Calculated properties

- c-indium oxide, Si$_{In}$-O$_{i}$ complex, charge 0, spin 1/2, on the In site with 6 O at a mean 2.19 Å, about C1 symmetry, nucleus: In with 7 O at 2.09 to 2.47 Å, 2.09 Å from the atom with the most spin: r2SCAN on HSE06 geometries (remark: this charge is never the stable one) quadrupole coupling eQVzz/h of ¹¹⁵In 206 MHz, net spin on the atom (in its Voronoi cell) -0.005 electrons
- IGZO [P2/m, monoclinic], Fe$_{Ga}$ defect, Ga and Zn ordered in rows, charge +1, spin 2, about Cs symmetry, nucleus: In with 6 O at 2.13 to 2.33 Å, 3.66 Å from the atom with the most spin, mean of 2 alike: DD-PBE0 on HSE06 geometries (remark: the sign means little, as η is near 1) quadrupole coupling eQVzz/h of ¹¹⁵In 191 MHz